GW (G0W0@HSE06) gives lithium indium telluride (space group P3̄m1) (-0.75% uniaxial deformation along [112̄0]) a theoretical band gap of 0.90 eV. In experiments on unstrained LiInTe2 (chalcopyrite, I-42d), the band gap is 1.46 eV.
r2SCAN predicts that Si₂GeSn (space group R3m) (under 8 GPa) has a volume of 22.0 Å³ per atom.